Crystal	Space group	Method	Result	experiment
C₂Nb₂Ta	R3̄m	DFT-r2SCAN	density 10.07 g/cm³; decomposition energy ΔEd (compound minus competing phases) 31 meV/atom; E_coh 7.86 eV per atom; electronic DOS g(EF) 0.32 per eV per atom	-
CuO₆Sr₃	P2₁/c	r²SCAN+U	density 4.79 g/cm³; decomposition energy ΔEd (compound minus competing phases) 20 meV/atom	-
AsIZn₂	Pna2₁	r²SCAN+rVV10	density 5.15 g/cm³; decomposition energy ΔEd (compound minus competing phases) 5 meV/atom; E_coh 2.35 eV per atom	-
Co2B	I4/mcm	DFT-r2SCAN	density 8.29 g/cm³; decomposition energy ΔEd (compound minus competing phases) 9 meV/atom; E_coh 5.40 eV per atom; electronic DOS g(EF) 0.41 per eV per atom	density 8.05 g/cm³ (tetragonal)
Li10Ca2O7	P-3m1	DFT-r2SCAN	density 2.47 g/cm³; E_coh 4.33 eV per atom	-
RhPtSb2	P-6m2	OFR2	density 11.41 g/cm³; electronic DOS g(EF) 0.45 per eV per atom	-
Ba₃Li₃O₉Sc₂Y	C222₁	r²SCAN+rVV10	density 5.20 g/cm³; decomposition energy ΔEd (compound minus competing phases) 3 meV/atom; E_coh 5.90 eV per atom	-
V2Mo2O11	P1	r²SCAN+rVV10	density 4.08 g/cm³; E_coh 5.81 eV per atom	-
Fe₂O₄Sr	I422	r²SCAN+U	density 4.31 g/cm³; decomposition energy ΔEd (compound minus competing phases) 212 meV/atom	-
CaNi₄Si₄Y	P4mm	DFT-r2SCAN	density 5.35 g/cm³; decomposition energy ΔEd (compound minus competing phases) 14 meV/atom; E_coh 5.10 eV per atom; electronic DOS g(EF) 0.47 per eV per atom	-
FeIr₂Ni₂	R3̄m	DFT-r2SCAN	density 14.69 g/cm³; decomposition energy ΔEd (compound minus competing phases) 154 meV/atom; E_coh 5.60 eV per atom; electronic DOS g(EF) 1.01 per eV per atom	-
Ni₂Y	P6/mmm	DFT-r2SCAN	density 6.69 g/cm³; decomposition energy ΔEd (compound minus competing phases) 28 meV/atom; E_coh 4.82 eV per atom; electronic DOS g(EF) 0.35 per eV per atom	-
CuF₆FeRb₂	Fm3̄m	r²SCAN+U	density 4.65 g/cm³; decomposition energy ΔEd (compound minus competing phases) 55 meV/atom	-
Au₄Sn₄Zr₃	P4̄3m	DFT-r2SCAN	density 9.55 g/cm³; decomposition energy ΔEd (compound minus competing phases) 20 meV/atom; E_coh 4.44 eV per atom	-
CoBe4Si	P-6m2	DFT-r2SCAN	density 4.00 g/cm³; decomposition energy ΔEd (compound minus competing phases) 82 meV/atom; E_coh 4.19 eV per atom; electronic DOS g(EF) 0.30 per eV per atom	-
pyrochlore yttrium hafnate	Fd3̄m	r²SCAN+rVV10	density 7.57 g/cm³; decomposition energy ΔEd (compound minus competing phases) 35 meV/atom; E_coh 7.71 eV per atom	-
AgTe₂Tl	P4/nmm	r²SCAN+rVV10	density 8.02 g/cm³; decomposition energy ΔEd (compound minus competing phases) -4 meV/atom; E_coh 2.82 eV per atom; electronic DOS g(EF) 0.41 per eV per atom	-
CuMg₂Pd	Fm3̄m	DFT-r2SCAN	density 5.86 g/cm³; decomposition energy ΔEd (compound minus competing phases) 35 meV/atom; E_coh 3.24 eV per atom; electronic DOS g(EF) 0.32 per eV per atom	-
Tl₂Ir₂O₇ (thallium iridate)	P3₁21	DFT-r2SCAN	density 11.20 g/cm³; decomposition energy ΔEd (compound minus competing phases) 23 meV/atom; E_coh 4.38 eV per atom; electronic DOS g(EF) 0.34 per eV per atom	-
Cu₄P₂Rb	R3̄m	DFT-r2SCAN	density 5.53 g/cm³; decomposition energy ΔEd (compound minus competing phases) 3 meV/atom; E_coh 3.55 eV per atom; electronic DOS g(EF) 0.23 per eV per atom	-
AlGaTe₂	Cm	optB86b-vdW	density 4.72 g/cm³; decomposition energy ΔEd (compound minus competing phases) -2 meV/atom	-
RbK5Si12O27	P321	r²SCAN+rVV10	density 2.28 g/cm³; E_coh 5.94 eV per atom	-
orthorhombic lanthanum vanadite	-	DFT-r2SCAN	density 6.56 g/cm³; decomposition energy ΔEd (compound minus competing phases) -53 meV/atom; E_coh 6.71 eV per atom	-
Pt₃₅S₃₆Si	Pmm2	r²SCANh	density 9.96 g/cm³	-
Bi₇C₂₀In₉Pb₄TeTi₈Zr₂₈	Cm	DFT-r2SCAN	density 7.45 g/cm³; decomposition energy ΔEd (compound minus competing phases) 54 meV/atom; E_coh 5.95 eV per atom; electronic DOS g(EF) 0.28 per eV per atom	-
CaO₄Sb₂	C2/m	DFT-r2SCAN	density 4.77 g/cm³; E_coh 4.66 eV per atom	-
CdMg₂Sb₂	Ibca	DFT-r2SCAN	density 4.51 g/cm³; decomposition energy ΔEd (compound minus competing phases) 12 meV/atom; E_coh 2.27 eV per atom	-
KO₆RbW₂	Fm3̄m	DFT-r2SCAN	density 7.95 g/cm³; decomposition energy ΔEd (compound minus competing phases) 47 meV/atom; E_coh 5.73 eV per atom; electronic DOS g(EF) 0.20 per eV per atom	-
Mg6ScHf5N12	P2/m	DFT-r2SCAN	density 7.77 g/cm³; decomposition energy ΔEd (compound minus competing phases) 44 meV/atom; E_coh 5.94 eV per atom; electronic DOS g(EF) 0.20 per eV per atom	-
Ca₃CoO₄	I4̄3m	DFT-r2SCAN	density 4.00 g/cm³; decomposition energy ΔEd (compound minus competing phases) 83 meV/atom; E_coh 5.42 eV per atom	-
Ir₄Re	I4/m	DFT-r2SCAN	density 22.24 g/cm³; decomposition energy ΔEd (compound minus competing phases) 57 meV/atom; E_coh 7.26 eV per atom; electronic DOS g(EF) 0.79 per eV per atom	-
Nb₂Se	C2/m	DFT-r2SCAN	density 7.21 g/cm³; decomposition energy ΔEd (compound minus competing phases) 6 meV/atom; E_coh 5.75 eV per atom; electronic DOS g(EF) 0.48 per eV per atom	-